First-principles data

(101) surface of α-cristobalite SiO2 with 4.9 Q³ silanols per nm², reaction Ge-O-H* + InMe3 → Ge-O-InMe2* + CH4 (next cycle's ligand exchange; following O-H* + GeCl4 → O-GeCl3* + HCl and then O-GeCl3* + H2O → O-GeCl2(OH)* + HCl and then O-GeCl2(OH)* + H2O → O-GeCl(OH)2* + HCl and then O-GeCl(OH)2* + H2O → O-Ge(OH)3* + HCl; the grafted Ge is bonded to one O of the surface), 1.63 nm² supercell by r2SCAN+rVV10 => zero-point correction to the activation barrier (from the adsorbed state) -0.10 eV, zero-point correction to the transition-state energy (relative to the separated reactants) -0.06 eV, zero-point correction to the adsorption energy before reaction 0.05 eV, zero-point correction to the reaction energy (from the separated reactants to the separated products) 0.05 eV
α-AlF3(01-12) at the pentacoordinated surface site, ligand transfer F* + SiCl(CH3)3 → Cl* + SiF(CH3)3, which hands Cl to a top Al atom (originally bonded to 5 F), 1.92 nm² surface cell by r2SCAN+rVV10 => zero-point correction to the activation barrier (from the adsorbed state) -0.02 eV, zero-point correction to the transition-state energy (relative to the separated reactants) -0.01 eV, zero-point correction to the adsorption energy before reaction 0 eV
clean (110) surface of AlAs, reaction Mg (adatom) + Al (top layer) → Mg (top layer) + Al (adatom) (an adatom's exchange into the top layer), 1.36 nm² surface cell by r2SCAN+rVV10 => zero-point correction to the activation barrier -0.02 eV
mono-H-terminated diamond(100)-(2×1) with one H per dimer atom, etch step (*C)2(*CH)CH + H2O(g) → (*C)2(*CH)C(OH) + H2(g) (H2O replacing H), 1.01 nm² surface cell by r2SCAN+rVV10 => zero-point correction to the activation barrier (from the adsorbed state) -0.29 eV, zero-point correction to the transition-state energy (relative to the separated reactants) -0.27 eV, zero-point correction to the adsorption energy before reaction 0.01 eV, zero-point correction to the reaction energy (from the separated reactants to the separated products) -0.22 eV
otherwise bare GaSb(110), reaction PH3(g) + CH3* → PH2* + CH4(g) (exchange with a surface group; the molecule's H atom bonds to the surface group's C atom, and the rest of the molecule stays on the surface) at a surface Ga atom, H adsorbed on a neighbouring Sb atom, 1.58 nm² slab cell by r2SCAN+rVV10 => zero-point correction to the activation barrier (from the adsorbed state) -0.09 eV, zero-point correction to the transition-state energy (relative to the separated reactants) -0.01 eV, zero-point correction to the adsorption energy before reaction 0.07 eV, zero-point correction to the reaction energy (from the separated reactants to the separated products) 0.06 eV
Si0.5Ge0.5 (100) (2x1, H termination, 1 H/dimer atom), reaction Si-H* + InMe3 → Si-InMe2* + CH4 (ligand exchange on a hydrogen-ended surface), 1.22 nm² surface cell by r2SCAN+rVV10 (remark: one random arrangement of the alloy) => zero-point correction to the activation barrier (from the adsorbed state) -0.03 eV, zero-point correction to the transition-state energy (relative to the separated reactants) 0.01 eV, zero-point correction to the adsorption energy before reaction 0.04 eV, zero-point correction to the reaction energy (from the separated reactants to the separated products) 0.09 eV
bare rutile TiO2(110), reaction H2O → OH* + H* (dissociative adsorption), 1.15 nm² cell by r2SCAN+rVV10 (remark: sensitive to the slab's thickness) => zero-point correction to the activation barrier (from the adsorbed state) -0.13 eV, zero-point correction to the transition-state energy (relative to the separated reactants) -0.02 eV, zero-point correction to the adsorption energy before reaction 0.11 eV, zero-point correction to the reaction energy (from the separated reactants to the product) 0.05 eV
hydroxylated alpha-Al2O3 (0001) surface with 15.3 bridging OH groups per square nanometre, reaction (O)2AlMe* + H2O → (O)2Al(OH)* + CH4 (co-reactant's ligand exchange; following O-H* + AlMe3 → O-AlMe2* + CH4 and then O-H* + O-AlMe2* → (O)2AlMe* + CH4; the grafted Al is bonded to two O and one OH of the surface), 1.37 nm² surface cell by r2SCAN+rVV10 => zero-point correction to the activation barrier (from the adsorbed state) -0.10 eV, zero-point correction to the transition-state energy (relative to the separated reactants) 0.01 eV, zero-point correction to the adsorption energy before reaction 0.10 eV, zero-point correction to the reaction energy (from the separated reactants to the separated products) 0.04 eV